How well do first-principles methods describe zinc-blende ZnSe (F-43m)?

### Cohesive energy
| source | value | notes |
|---|---|---|
| AFQMC, on the r2SCAN structure | 2.88 eV/atom | calculated |
| r2SCAN | 2.85 eV/atom | calculated |
| AFQMC on cohesion (with the RPA's size correction) | 2.88 eV/atom | calculated |
| RPA, on the r2SCAN structure | 2.65 eV/atom | calculated |
| r2SCAN+rVV10 | 3.02 eV/atom | calculated |
| diffusion Monte Carlo, on the r2SCAN structure | 2.75 eV/atom | calculated |
| PBE | 2.58 eV/atom | calculated |
| AFQMC | 2.868 eV/atom | calculated |
| experiment | 2.58 eV per atom | heats of formation |
| experiment | 2.7 eV per atom | zincblende |
| experiment | 124.5 kcal/mol, or 2.699 eV per atom | - |
| experiment | 125 kcal/mol, or 2.71 eV per atom | - |